DFT results

ε-Cu3Sn (Pmmn) / DFT-PBEsol / average DOS within approximately ±0.4 eV of the Fermi level 0.265 states/eV per atom
TaFe4Zn (F-43m) / DFT (LDA) / elastic stiffness constant C44 113.1 GPa / maximum spin magnetic moment on a single atom 1.333 μB / MAE per atom (> 0 for easy axis) 0.000 meV per atom / magnetocrystalline anisotropy constant K (K > 0 for an easy axis) 0.000 MJ/m³ / element-resolved orbital moment for the most magnetic element 0.051 μB / ν_VRH 0.308
TaNbPd2 (Pmma), 1 + 1 superlattice / PET-MAD-S 1.6 (machine-learned potential) / atomic volume 16.5 Å³ per atom
Ag2CuNiIn4 (P-6m2), superlattice with a 1 + 1 repeat / DFT-HSE06 / calculated electronic band gap 0.00 eV